Simulation summary

| compound | case | theory | remark | distance between the attacked Hf and the leaving O [Å] | distance between the attacked Hf and the attacking H of the molecule [Å] | interatomic distance between the reacting molecule's attacking H and the migrating H [Å] | separation between the departing oxygen and the hydrogen being transferred [Å] |
|---|---|---|---|---|---|---|---|
| amorphous Hf2Si2O5N2 | reaction Hf-O + H2 → Hf-H + H-O of one molecule with one Hf-O bond, at one 2.17 Å bond picked as typical, with the attacked Hf bonded to 6 O and 1 N, and the leaving O to 1 Si and 2 Hf at angles of 98° and 121° to the bond, in the product | r2SCAN+rVV10 | a learned potential made the glass; other bonds change too; the attacked bond doesn't fully break | 2.33 | 2.05 | 1.98 | 0.99 |